| compound | space group | functional | remark | E_f [eV/atom] |
|---|---|---|---|---|
| AlInSrS4 | P4/nbm | PET-OMat-S (machine-learned potential) | - | -1.3 |
| Mn2ScCaGe2 | P-3m1 | r2SCAN | - | -0.5 |
| TiSn2Se3Te3 | Cm | rev-vdW-DF2 | - | -0.4 |
| PbCd3Te4 | Pm-3m | SCAN | doubtful: it includes the strain energy of another functional's geometry | -0.3 |
| Al4FeY2Ge2 | I4/mmm | OFR2 | doubtful: it includes the strain energy of another functional's geometry | -0.6 |
| FeHf2N | R-3m | MACE-MPA-0 (machine-learned potential) | - | -0.8 |
| Zn2CoFeZr8 | I4/mmm | r2SCAN | - | -0.2 |
| NbCa2O4 | I4/mmm | MACE-MPA-0 (machine-learned potential) | - | -2.9 |
| Ba4SbI5 | Immm | r2SCAN | - | -2.0 |
| CsAgC2 | P42/mmc | PBEsol | - | 0.4 |
| Ti2HfC4 | Immm | MACE-MPA-0 (machine-learned potential) | - | -0.1 |
| Zn3Mg2Se3Te2 | R3m | SevenNet-0 (machine-learned potential) | - | -0.8 |
| BiScS2 | C2/c | HSE06 | doubtful: it includes the strain energy of another functional's geometry | -1.4 |
| NiV3TiZr | R3m | HSE06 | - | -0.1 |
| Ni8Al | I4/mmm | PET-OMat-S (machine-learned potential) | - | -0.2 |
| HgAg2SiSe3Te | Cm | PET-OMat-S (machine-learned potential) | - | -0.2 |
| AlGaNSb | P2/m | r2SCAN | doubtful: the k-mesh, or the interpolation on it, may be too coarse | -0.1 |
| Al2Co | Fm-3m | PBEsol | - | -0.3 |
| Y3Ni3Cd2N2 | R-3m | r2SCAN | - | -0.4 |
| V2InN | P63/mmc | SevenNet-0 (machine-learned potential) | - | -0.6 |
| Al4Co3Ag | P4/mmm | PBEsol | - | -0.5 |
| ZnHg2CdTe4 | I-4 | WC | doubtful: it includes the strain energy of another functional's geometry | -0.2 |
| AlAu4Ca5 | P4/mmm | MS-B86bl | doubtful: it includes the strain energy of another functional's geometry | -0.6 |
| Cr2VScO6 | R3 | r2SCAN | not the ground state | -2.8 |
| Ga4ZnAu3Sr2 | P-4m2 | r2SCAN | - | -0.6 |
| Ga3Fe4Ge | R3 | optPBE-vdW | doubtful: it includes the strain energy of another functional's geometry | 0.0 |
| 1T-HfSe2 | P-3m1 | optPBE-vdW | - | -1.4 |
| Mn2Co3Si | P63/mmc | PBEsol | - | -0.2 |
| GaZnAgPd | F-43m | PET-OMat-S (machine-learned potential) | - | -0.3 |
| Ti2CoPd | P4/mmm | r2SCAN+rVV10 | - | -0.4 |
| BiPd6Sc | P4/mmm | r2SCAN | - | -0.6 |
| C6H14Cl4CoN2 | P21/c | r2SCAN+rVV10 | - | -0.4 |